First-principles data

Task: estimate the r2SCAN+rVV10 result for the reaction AsH2* → AsH* + H* (decomposition of an adsorbed fragment; the group's H moves to a surface As atom that is three or more bonds from its site, and its As atom bonds to a surface As atom that is three or more bonds from its site) at two bonded surface atoms (Ga-AsH2 and As-H) on otherwise bare GaAs(110) (1.35 nm² cell).
Answer: transition-state interatomic distance of the H–As bond made in the reaction 1.51 Å, R(As-As) in the transition-state geometry, new bond 3.13 Å, R(As-H) in the transition-state geometry, bond broken 3.09 Å and lower-bound estimate of the transition structure's imaginary frequency 39 cm-1